First-principles data

bare monoclinic HfO2(-111), Si atom (bonded to 3 Cl and Si, and to O of the surface) of intact adsorbed Si2Cl6, coverage 0.76 per nm²
functional: r2SCAN ΔSCF on r2SCAN+rVV10 geometries
remark: not checked against measurements; at best metastable, as a reacted form is lower
core-level Si 2p3/2 binding-energy shift (relative to Si bonded to 3 Cl and Si in gaseous Si2Cl6): -1.67 eV
initial-state part of the Si 2p3/2 shift (relative to Si bonded to 3 Cl and Si in gaseous Si2Cl6): -0.50 eV
final-state (screening) part of the Si 2p3/2 shift (relative to Si bonded to 3 Cl and Si in gaseous Si2Cl6): -1.17 eV

Sn at the Σ9 (114)[1-10] symmetric tilt grain boundary in fcc Ir, substituting for Ir, 3.19 solute atoms per nm²
functional: r2SCAN
remark: a lower structure may exist
shortest Sn-Sn distance: 2.72 Å
shortest Sn-Ir distance: 2.75 Å
Bader charge of the Sn solute: 0.88 e
expansion normal to the boundary, relative to the clean one: 0.09 Å

beta-Si3N4, complex formed by a boron atom occupying a silicon lattice site and a carbon atom occupying a silicon lattice site (BSi–CSi), net spin 2 μB at charge +1 and 1 μB at charge 0, in a metastable form at charge +1
functional: DD-r2SCAN
remark: such values missed their lab check
vertical emission energy if radiative (electron capture at charge +1): 4.89 eV
vertical photoionization energy (hole release from charge +1): 2.06 eV

NH2 adsorbed on the Ru(0001) surface precovered with 5.9 × 10^14 C2H5/cm², 1.02 nm² cell
functional: optB88-vdW//rev-vdW-DF2
remark: the same calculation in rev-vdW-DF2 missed its lab check on clean surfaces
formation energy (against NH3(g) and H2(g)): -0.15 eV
change in adsorption energy from the clean surface (positive if weaker): 0.59 eV

amorphous In-Zn-O with In:Zn = 5:1, Zn atom (bonded to 4 O; 3.41 Å from the defect) at an O vacancy with one H 3.4 Å away (charge -1; as H on metal; the missing O was bonded to 3 In and 1 Zn; the metals nearest to the vacant site are In at 1.7 Å, In at 2.0 Å, In at 2.4 Å, In at 2.5 Å and Zn at 3.7 Å)
functional: LAK on r2SCAN geometries
remark: such values missed their lab check; a learned potential made the glass; the structure isn't a minimum in HSE06; it may ionize in a larger cell; metals trap two of the electrons, and in HSE06 such forms are almost never as stable as charge +1
quadrupole coupling C_Q of ⁶⁷Zn: 23.1 MHz

cubic Y2O3 in Ia-3, #206, complex formed by a nitrogen atom occupying an oxygen lattice site and a nitrogen atom occupying an oxygen lattice site (NO–NO), charge +3, spin 1/2, about C1 symmetry, nucleus: Y with 4 O at 2.15 to 2.19 Å and 2 N at 2.42 Å, 2.42 Å from the atom with the most spin
functional: HSE06
remark: the isotropic part lacks core polarization
principal ⁸⁹Y hyperfine value (smallest in size): 0.07 MHz
principal ⁸⁹Y hyperfine value (middle in size): 13.8 MHz
principal ⁸⁹Y hyperfine value (largest in size): 14.1 MHz

atomic O adsorbed on Mo(321) precovered with 6.3 Br per nm², 1.11 nm² cell
functional: rev-vdW-DF2
net Bader charge on the adsorbate: -1.06 e
work function change on adsorption: 0.08 eV
highest harmonic wavenumber of the adsorbate: 505 cm-1

reaction Sc(acac)2* → Sc(CH3C(O)CHC(CH2)O)(acac)* + H* on Sc/Si-terminated ScSi(010) (axes c < a < b), acac: acetylacetonate
functional: optB88-vdW//rev-vdW-DF2
remark: the same calculation in rev-vdW-DF2 missed its lab check
activation barrier from the adsorbed reactant: 0.82 eV

rhombohedral LaAlO3 in R-3c, Hf on Al's site next to interstitial H, charge 0, atom: O with 1 Al at 1.85 Å, 1 Hf at 2.07 Å and 3 La at 2.33 to 3.12 Å, 2.1 Å from the defect
functional: HSE06 ΔSCF on r2SCAN geometries
remark: such values missed their lab check
core-level O 1s binding-energy shift (relative to the perfect crystal): -0.25 eV

amorphous In-Ga-O with In:Ga = 2:1, O atom (neighbours In at 2.04 Å (which has 5 O), In at 2.09 Å (6 O), In at 2.13 Å (5 O); 2.42 Å from the defect) at interstitial H (charge -1; as H on metal; nearest metals In at 1.8 Å, In at 2.0 Å, In at 3.0 Å, In at 3.4 Å and Ga at 3.5 Å)
functional: HSE06 ΔSCF on r2SCAN geometries
remark: not checked against measurements; a learned potential made the glass; usually not the lowest form at this charge; includes a lasting rearrangement of the glass; without the cell's charged background, about 0.2 eV higher per unit of positive charge
core-level O 1s binding-energy shift (relative to its element's mean in the defect-free film): -0.47 eV

a-In–Ga–Zn–O with cation ratio In:Ga:Zn = 3:1:1, In atom (neighbours O at 2.14, 2.17, 2.23, 2.26 and 2.35 Å; H at 1.85 Å; nearest metal Zn at 3.11 Å; 1.85 Å from the defect) at interstitial H (charge -1; as H on metal; nearest metals In at 1.8 Å, In at 2.0 Å, Ga at 3.2 Å, Zn at 3.3 Å and Ga at 3.5 Å)
functional: r2SCAN
remark: such values missed their lab check, which had only other elements; a learned potential made the glass; usually not the lowest form at this charge
quadrupole coupling C_Q of ¹¹⁵In: 129 MHz
field-gradient asymmetry η: 0.82

O vacancy near the amorphous Al2O3/amorphous SiO2 interface, 0.5 Å into the amorphous SiO2 from interface 1
functional: r2SCAN
remark: one site in one model; a metastable level in HSE06; the defect moves or rebonds away from this site; the same calculation in HSE06 missed its lab check
transition level above valence band of amorphous Al2O3 (-1/-2): 3.43 eV